According to r²SCAN, tetragonal LaPd5Al2 (#139) has a mass density of 9.11 g/cm3, an energy above the convex hull of competing phases of -7 meV/atom, a cohesive energy of 4.85 eV atom⁻¹ and a density of states at the Fermi level of 0.29 per eV per atom.
At the r²SCAN level, Ca3Al2Ge3O12 garnet shows a mass density of 4.35 g/cm3, an energy above the convex hull of competing phases of -50 meV/atom and a cohesive energy of 5.72 eV atom⁻¹. Experiment gives it a density of 4.37 g/cm³ (garnet, powder, buoyancy in n-octane).
At the r²SCAN+rVV10 level, tetragonal Cu4ZrTe4 (#121) shows a mass density of 6.47 g/cm3, an energy above the convex hull of competing phases of 58 meV/atom and a cohesive energy of 3.97 eV atom⁻¹.
At the r²SCAN level, CsNb3Sn5 (P6/mmm) shows a mass density of 5.98 g/cm3, an energy above the convex hull of competing phases of 124 meV/atom, a cohesive energy of 4.13 eV atom⁻¹ and a density of states at the Fermi level of 0.59 per eV per atom.
According to r²SCAN, monoclinic CrTa6O16 (#6) has a mass density of 8.56 g/cm3, an energy above the convex hull of competing phases of 52 meV/atom and a cohesive energy of 7.15 eV atom⁻¹.
According to r²SCAN, rhombohedral Mg2Pt2SnO6(OH)4 (#148) has a mass density of 4.45 g/cm3, an energy above the convex hull of competing phases of 99 meV/atom and a cohesive energy of 4.35 eV atom⁻¹.
According to r²SCAN+rVV10, Ba2ThSn2P4 (P-3m1) has a mass density of 5.64 g/cm3, an energy above the convex hull of competing phases of 24 meV/atom and a cohesive energy of 4.59 eV atom⁻¹.
According to r²SCAN+rVV10, triclinic Na8(O2)(OH)6 (#2) has a mass density of 2.27 g/cm3 and a cohesive energy of 3.48 eV atom⁻¹.
According to r²SCAN+rVV10, In2AlAs3 (I-4m2) has a mass density of 5.09 g/cm3, an energy above the convex hull of competing phases of 13 meV/atom and a cohesive energy of 3.47 eV atom⁻¹.
According to r²SCAN, orthorhombic Mn2Ni3Ga (#71) has a mass density of 8.09 g/cm3, a cohesive energy of 4.21 eV atom⁻¹ and a density of states at the Fermi level of 0.653 per eV per atom.
At the r²SCAN+rVV10 level, In2Ge2O7 (P21/c) shows a mass density of 5.78 g/cm3, an energy above the convex hull of competing phases of 38 meV/atom and a cohesive energy of 4.91 eV atom⁻¹.
According to r²SCAN, orthorhombic Sm3AlS6 (#36) has a mass density of 4.63 g/cm3 and an energy above the convex hull of competing phases of -4 meV/atom.
At the r²SCAN level, orthorhombic Sr2ZnTiO5 (#46) shows a mass density of 5.03 g/cm3, an energy above the convex hull of competing phases of 58 meV/atom and a cohesive energy of 5.57 eV atom⁻¹.
At the r²SCAN level, GaBAs2 (I-42d) shows a mass density of 5.40 g/cm3, an energy above the convex hull of competing phases of 114 meV/atom and a cohesive energy of 3.87 eV atom⁻¹.
According to r²SCAN, ScZr3Ru4Te4 (P-43m) has a mass density of 8.23 g/cm3, an energy above the convex hull of competing phases of 91 meV/atom, a cohesive energy of 5.40 eV atom⁻¹ and a density of states at the Fermi level of 0.77 per eV per atom.
According to r²SCAN+rVV10, orthorhombic CsAgUTeS2 (#63) has a mass density of 5.87 g/cm3, an energy above the convex hull of competing phases of 51 meV/atom and a cohesive energy of 4.34 eV atom⁻¹.